Task: estimate the DFT (PBEsol) result for orthorhombic NbO8V3 (Pmmm, #47) (strained +4.5% in shear between [100] and [010]).
Answer: density of states N(E) averaged over approximately E_F ± 0.4 eV 0.546 states/eV per atom, spin polarization ratio near the Fermi energy 79.11 %, largest atomic spin magnetic moment 1.003 Bohr magnetons, total energy per atom referenced to zero strain 7.213 meV/atom and shearing stress (τ) 4.989 GPa

Task: estimate the rigid-ion Morse (force field) result for cobalt aluminate spinel (remark: not the ground state).
Answer: cell volume per atom 9.4 Å³ per atom